Simulation summary

orthorhombic ordered SrSe$_{0.25}$Te$_{0.75}$ (Cmmm, no. 65), ε = +2.4% along [100], all other strain components zero
functional: DFT-HSE06
calculated smallest direct gap: 2.483 eV
harmonic mean of the directional hole effective masses: 0.407 m0
E(ε) − E(0): 3.825 meV atom⁻¹
uniaxial normal stress (compression negative): 1.474 GPa

monoclinic ordered GeSe$_{0.25}$Te$_{0.75}$ (Cm, no. 8)
functional: HSE12
calculated smallest direct gap: 1.123 eV

thortveitite (Sc2Si2O7) (C2/m), at 10 GPa
functional: LC-ωPBE
calculated smallest direct gap: 12.56 eV
median of the energy distribution of optical transitions: 18.93 eV

orthorhombic TlAuS$_{2}$ (Cmcm, no. 63)
functional: DFT-r2SCAN
calculated smallest direct gap: 0.980 eV